DFT results

r²SCAN+rVV10 predicts that the reaction SiCl2(g) + H* → SiHCl2* (insertion in a surface bond) at a surface Si atom on H/Si(001)-(2×1) with ε∥ = +3.0% (slab model with a 2.51 nm² lateral cell) (remark: not checked against measurements) has a reactant adsorption energy (negative if bound) of -0.70 eV and an overall reaction energy, from the separated reactants to the product of -2.05 eV.
rev-vdW-DF2//r²SCAN+rVV10 predicts that the etch step (*O)2Si(OH)2 + HF(g) → (*O)SiF(OH)2 + *OH (HF breaking the Si-O back bond; once the site has reacted with 1 H2O) on α-cristobalite SiO2(101) surface with 4.9 single silanols/nm² (simulation box with 1.63 nm² in-plane area) (remark: not checked against measurements) has an E_ads of the reactant (negative if bound) of -0.65 eV, an energy of the product state with respect to the non-interacting reactants of -0.37 eV and a reaction energy ΔE at the best site identified (product minus isolated reactants) of -0.56 eV.